DFT results

1. PuMn2Ba3O9 [#164]: r²SCAN+U resistivity times mean free path along worst axis 458 ×10⁻¹⁶ Ω m², spin polarisation of current 100 %
2. Al5Au13 [#12]: r2SCAN resistivity times mean free path along worst axis 17.4 ×10⁻¹⁶ Ω m²
3. Ti3V2Mo3 [Immm]: r2SCAN resistivity times mean free path along worst axis 9.99 ×10⁻¹⁶ Ω m²
4. Rh2LaSb [#62]: r2SCAN resistivity times mean free path along worst axis 48.0 ×10⁻¹⁶ Ω m²
5. Cu3Y2Si [#25]: r2SCAN resistivity times mean free path along worst axis 14.9 ×10⁻¹⁶ Ω m²
6. Al2Ni4Ti3 [#164]: r2SCAN resistivity times mean free path along worst axis 18.8 ×10⁻¹⁶ Ω m²
7. LaCrFeP2 [I-4m2]: r2SCAN resistivity times mean free path along worst axis 45.2 ×10⁻¹⁶ Ω m², spin polarisation of current 15 %
8. GaIn2MgSr [#119]: r2SCAN resistivity times mean free path along worst axis 46.8 ×10⁻¹⁶ Ω m²
9. Mo3VTa4 [#47]: r2SCAN resistivity times mean free path along worst axis 14.5 ×10⁻¹⁶ Ω m²
10. AlZnZr4C2 [#187]: r2SCAN resistivity times mean free path along worst axis 57.1 ×10⁻¹⁶ Ω m²
11. Ga9Pd2Sc3 [#71]: r2SCAN resistivity times mean free path along worst axis 46.7 ×10⁻¹⁶ Ω m²
12. Pt2Rh3Cr [#65]: r2SCAN resistivity times mean free path along worst axis 14.1 ×10⁻¹⁶ Ω m²
13. Cr2MoW [#123]: r2SCAN resistivity times mean free path along worst axis 9.99 ×10⁻¹⁶ Ω m², spin polarisation of current -21 %
14. Cu15Ni2Sr2 [#166]: r2SCAN resistivity times mean free path along worst axis 15.7 ×10⁻¹⁶ Ω m²
15. V7SrO12 [#12]: r²SCAN+U resistivity times mean free path along worst axis 377 ×10⁻¹⁶ Ω m², spin polarisation of current 100 %
16. CoMgY [#63]: r2SCAN resistivity times mean free path along worst axis 31.1 ×10⁻¹⁶ Ω m²